## kappa-Hf₉Mo₄Si(101̄1) slab, Mo-terminated, with Hf beneath and, on the other side, Hf-terminated, with 2 Mo beneath
DFT-r2SCAN results
mean surface energy γ: 2.34 J/m^2
average isotropic surface stress (positive = tensile): 2.0 N/m

## La₂Pt₃Ge(010) slab in #25, LaPtGe-terminated, with LaPt₂ beneath and, on the other side, LaPt₂-terminated, with LaPtGe beneath
DFT-r2SCAN results
mean surface energy γ: 1.24 J/m^2
average isotropic surface stress (positive = tensile): 1.3 N/m

## Sr₄MgFe₃O₁₂(211) slab in #229, terminated by a half layer of O, with O beneath and, on the other side, terminated by a half layer of O, with Sr₂MgFeO₂ beneath
DFT-r2SCAN results
mean surface energy γ: 1.15 J/m^2
average isotropic surface stress (positive = tensile): -0.4 N/m

## Eu₂Rh₅B₄(010) slab in #69, Eu₂Rh-terminated, with 2 B beneath and, on the other side, terminated by 2 B, with 4 Rh beneath
DFT-r2SCAN results
mean surface energy γ: 1.71 J/m^2
average isotropic surface stress (positive = tensile): 0.4 N/m

## NiPd₂(101) slab in #139, Pd-terminated, with Pd beneath and, on the other side, Ni-terminated, with Pd beneath
DFT-r2SCAN results
mean surface energy γ: 1.83 J/m^2
average isotropic surface stress (positive = tensile): 1.7 N/m

## Mn₃Al₂B₂(001) slab in #65, terminated by 3 Mn, with Al₂B₂ beneath and, on the other side, Al₂B₂-terminated, with 3 Mn beneath
DFT-r2SCAN results
mean surface energy γ: 2.22 J/m^2
average isotropic surface stress (positive = tensile): 1.2 N/m

## Ti₆Ir₇Al₁₆(111) slab in #225, terminated by 3 Al, with Al beneath and, on the other side, terminated by 3 Ti, with 3 Al beneath
DFT-r2SCAN results
mean surface energy γ: 1.85 J/m^2
average isotropic surface stress (positive = tensile): 1.3 N/m

## Ca₂Pd₂Si(010) slab in #43, Si-terminated, with Ca beneath and, on the other side, Ca-terminated, with 2 Pd beneath
DFT-r2SCAN results
mean surface energy γ: 1.20 J/m^2
average isotropic surface stress (positive = tensile): 1.2 N/m

## HfCo₃B₂(101̄1) slab in #191, Co-terminated, with B beneath and, on the other side, B-terminated, with HfCo₂ beneath
DFT-r2SCAN results
mean surface energy γ: 3.10 J/m^2
average isotropic surface stress (positive = tensile): 1.4 N/m

## Ba₂La₃Si₇(0001) slab in #189, La₃Si₃-terminated, with Ba₂Si₄ beneath and, on the other side, Ba₂Si₄-terminated, with La₃Si₃ beneath
DFT-r2SCAN results
mean surface energy γ: 0.71 J/m^2
average isotropic surface stress (positive = tensile): 1.5 N/m

## MnPd₇P₂(101) slab in #139, Pd-terminated, with Mn beneath and, on the other side, Pd-terminated, with P beneath
DFT-r2SCAN results
mean surface energy γ: 1.36 J/m^2
average isotropic surface stress (positive = tensile): 1.5 N/m

## La2Co3NiP4 in P-4m2, (101) surface, ending in 2 La over NiP and, on the other side, ending in CoP over Co
DFT-r2SCAN results
mean surface energy γ: 1.54 J/m^2
average isotropic surface stress (positive = tensile): 1.6 N/m

## Y2Rh3Ge in R-3m, (0001) surface, ending in Ge over Y and, on the other side, ending in Y over 3 Rh
DFT-r2SCAN results
mean surface energy γ: 1.75 J/m^2
average isotropic surface stress (positive = tensile): 3.9 N/m

## TiV₇O₁₂(100) slab in #1, O-terminated, with 2 O and 4 V beneath and, on the other side, O-terminated, with 2 O and TiV₃ beneath
DFT-r2SCAN results
mean surface energy γ: 1.55 J/m^2
average isotropic surface stress (positive = tensile): 0.3 N/m

## CaMgB₁₄(010) slab in #74, CaMg-terminated, with B beneath and, on the other side, B-terminated, with B and 3 B beneath
DFT-r2SCAN results
mean surface energy γ: 2.04 J/m^2
E − E_VBM of occupied surface states: 0.40 eV
average isotropic surface stress (positive = tensile): 0.7 N/m

## Nb₃VSe₆(101̄1) slab in #182, Se-terminated, with Nb, Se, Se, Nb, Se, Se, Nb, Se and V beneath and, on the other side, Se-terminated, with Nb, Se, Se, Nb, Se and V beneath
DFT-r2SCAN results
mean surface energy γ: 1.26 J/m^2
average isotropic surface stress (positive = tensile): 0.5 N/m

## NpPd3 in Pm-3m, (100) surface, ending in NpPd over 2 Pd and, on the other side, ending in 2 Pd over NpPd
DFT-r2SCAN results
mean surface energy γ: 1.64 J/m^2
average isotropic surface stress (positive = tensile): 0.8 N/m

## SrCa₃Al₈(101̄1) slab in #160, Ca-terminated, with 3 Al, Ca, Al and Ca beneath and, on the other side, Al-terminated, with Sr beneath
DFT-r2SCAN results
mean surface energy γ: 0.91 J/m^2
average isotropic surface stress (positive = tensile): 0.8 N/m

## ErZn12 in I4/mmm, (110) surface, ending in half a plane of Zn over 2 Zn and 2 Zn and, on the other side, ending in half a plane of Zn over 2 Zn and ErZn2
DFT-r2SCAN results
mean surface energy γ: 1.28 J/m^2
average isotropic surface stress (positive = tensile): 1.5 N/m

## hexagonal monocalcium aluminate(112̄0) slab, Ca₆O₆-terminated, with O beneath and, on the other side, O-terminated, with 2 Al beneath
DFT-r2SCAN results
mean surface energy γ: 1.54 J/m^2
E − E_VBM of occupied surface states: 0.88 eV
depth of empty surface states below the conduction band minimum: 0.55 eV
average isotropic surface stress (positive = tensile): 0.5 N/m

## Zr₆ON(0001) slab in #148, O-terminated, with 3 Zr beneath and, on the other side, terminated by 3 Zr, with N beneath
DFT-r2SCAN results
mean surface energy γ: 1.86 J/m^2
average isotropic surface stress (positive = tensile): 1.0 N/m

## NdAu₃Al₇(011̄2) slab in #167, Au-terminated, with Al beneath and, on the other side, Al-terminated, with Al and AuAl beneath
DFT-r2SCAN results
mean surface energy γ: 1.35 J/m^2
average isotropic surface stress (positive = tensile): 1.1 N/m

## ScMnFe(001) slab in #74, Sc-terminated, with 2 Mn beneath and, on the other side, terminated by 2 Fe, with Sc beneath
DFT-r2SCAN results
mean surface energy γ: 1.88 J/m^2
average isotropic surface stress (positive = tensile): 0.0 N/m

## MgSi₂₃(100) slab in #223, terminated by 2 Si, with 4 Si beneath and, on the other side, MgSi₆-terminated, with 2 Si beneath
DFT-r2SCAN results
mean surface energy γ: 1.16 J/m^2
average isotropic surface stress (positive = tensile): -0.7 N/m